DFT-HSE06 gives Ca3La2Sb3O14 (C2/m) a largest magnitude of the magnetisation integrated over one O-centred atomic sphere of 0.30 μ_B.

DFT-r2SCAN predicts that PdPt2B (Pnma) has a ħω_p of 4.48 eV, a v_F,rms of 5.03 ×10⁵ m/s, a bulk resistivity × electron mean free path of 13.0 ×10⁻¹⁶ Ω m², a lowest free-carrier plasma energy of 3.41 eV, a maximum plasma frequency of 5.21 eV and a ρλ along the most favorable axis of 9.58 ×10⁻¹⁶ Ω m².

r2SCAN+rVV10 predicts that C3H12BN (P21/c) has a second-order elastic constant C11 of 18.5 GPa, a second-order elastic constant C12 of 4.0 GPa, a second-order elastic constant C13 of 4.9 GPa, a second-order elastic constant C22 of 18.6 GPa, a second-order elastic constant C23 of 7.2 GPa and a second-order elastic constant C33 of 15.6 GPa.

DFT-r2SCAN predicts that V3NiRu4 (I4/mmm) has a 400–700 nm absorption cross section per volume of a sphere in water in the small-particle limit of 6.9 μm²/μm³ and a 700–1350 nm absorption cross section per volume of a sphere in water in the small-particle limit of 2.2 μm²/μm³.

DFT-r2SCAN gives TaNb14Ge (P4/mmm) an average interband ε₂ between 800 and 2500 nm of 51.

r2SCAN+rVV10 predicts that C7H7CuINO2 (P21/c) has a second-order elastic constant C46 of -1.2 GPa.

r2SCAN+rVV10 shifted to the HSE06 gap gives C24H26CuO4 (P-1) a photon energy at which the direct absorption coefficient reaches 1 μm⁻¹ of 4.45 eV, a calculated optical absorption onset relative to E_g of 0.80 eV, a photon energy at which the direct absorption coefficient reaches 10 μm⁻¹ of 4.65 eV, a 589 nm absorption coefficient due to k-conserving transitions of 0.00 per μm and a maximum theoretical PV efficiency for a 0.5-micrometer-thick absorber (direct absorption only) of 0.0 %.

DFT-r2SCAN predicts that Sc5Fe2Au (I4/mcm) has a PDOS(E_F) of scandium 3d orbitals per eV per atom of Sc of 0.68, a PDOS(E_F) of iron 3d orbitals per eV per atom of Fe of 0.41 and a PDOS(E_F) of gold 5d orbitals per eV per atom of Au of 0.036.

r2SCAN+rVV10 predicts that Rb4Zr6CCl18 (C2/m) has a ΔE(VB1–VB2) of 0.00 eV.

DFT-r2SCAN gives Tl2CaF4 (I4/mmm) a V/N of 19.2 A^3/atom.

DFT-r2SCAN gives Sr2Pb2HoCu3O8 (P4/mmm) a m_e* of 0.94 mₑ.

r2SCAN+rVV10 gives K5CoPoO2 (P4/mmm) a V/N of 28.8 A^3/atom.